Within r2SCAN meta-GGA, TaNbMo (space group I4mm) is found to have a ρ_0λ within the basal plane of 5.841 10⁻¹⁶ Ω m² and a ρ_0 × λ (∥ c) of 10.36 10⁻¹⁶ Ω m².
Within r2SCAN meta-GGA, VWCN (space group R3m, no. 160) is found to have a ρ_0λ within the basal plane of 6.931 10⁻¹⁶ Ω m² and a ρ_0 × λ (∥ c) of 30.77 10⁻¹⁶ Ω m².
Within r2SCAN meta-GGA, SnAs (tin arsenide) (space group I4mm, no. 107) is found to have a ρ_0λ within the basal plane of 9.430 10⁻¹⁶ Ω m² and a ρ_0 × λ (∥ c) of 93.95 10⁻¹⁶ Ω m².
ZnPt (space group P-6m2) was studied in r2SCAN meta-GGA, where its ρ_0λ within the basal plane equals 7.963 10⁻¹⁶ Ω m² and its ρ_0 × λ (∥ c) equals 7.259 10⁻¹⁶ Ω m².
AuAg2Cd (space group P-3m1) (on the lattice of AuAg2In) was studied in DFT (PBEsol), where its ρ_0λ within the basal plane equals 10.69 10⁻¹⁶ Ω m² and its ρ_0 × λ (∥ c) equals 10.64 10⁻¹⁶ Ω m².
intermetallic Ru2RhPt (space group P4mm, no. 99) was studied in DFT (PBE), where its ρ_0λ within the basal plane equals 3.940 10⁻¹⁶ Ω m² and its ρ_0 × λ (∥ c) equals 6.872 10⁻¹⁶ Ω m².
Ta2B (tantalum boride) (space group P-3m1, no. 164) was studied in r2SCAN meta-GGA, where its ρ_0λ within the basal plane equals 7.958 10⁻¹⁶ Ω m² and its ρ_0 × λ (∥ c) equals 11.41 10⁻¹⁶ Ω m².
Cu (+2% uniaxial strain along [111]) was studied in DFT (PBE), where its ρ_0λ within the basal plane equals 6.779 10⁻¹⁶ Ω m², its ρ_0 × λ (∥ c) equals 6.844 10⁻¹⁶ Ω m², its energy relative to the unstrained structure equals 3.067 meV per atom and its uniaxial normal stress (compression negative) equals 3.581 GPa.
intermetallic PtAg2 (space group P-3m1, no. 164) was studied in r2SCAN meta-GGA, where its ρ_0λ within the basal plane equals 7.935 10⁻¹⁶ Ω m² and its ρ_0 × λ (∥ c) equals 15.50 10⁻¹⁶ Ω m².
hcp Mg (-3% biaxial strain in the (0001) plane) was studied in DFT (PBE), where its ρ_0λ within the basal plane equals 10.38 10⁻¹⁶ Ω m², its ρ_0 × λ (∥ c) equals 8.282 10⁻¹⁶ Ω m² and its ⟨σ_∥⟩ (tension positive) equals -1.764 GPa.
Hf2VCN2 (space group P3m1) was studied in DFT (PBEsol), where its ρ_0λ within the basal plane equals 9.704 10⁻¹⁶ Ω m², its ρ_0 × λ (∥ c) equals 19.06 10⁻¹⁶ Ω m², its Poisson's ratio ν_H in the Hill approximation equals 0.228, its polycrystalline longitudinal sound velocity equals 6.602 km s⁻¹, its shear sound speed (polycrystalline) equals 3.920 km s⁻¹ and its θ_D from elastic constants equals 587.0 K.
TiWC (titanium tungsten carbide) (space group I-4m2, no. 119) was studied in DFT (PBEsol), where its ρ_0λ within the basal plane equals 14.49 10⁻¹⁶ Ω m², its ρ_0 × λ (∥ c) equals 16.54 10⁻¹⁶ Ω m², its Poisson's ratio ν_H in the Hill approximation equals 0.297, its polycrystalline longitudinal sound velocity equals 5.930 km s⁻¹, its shear sound speed (polycrystalline) equals 3.184 km s⁻¹ and its θ_D from elastic constants equals 454.5 K.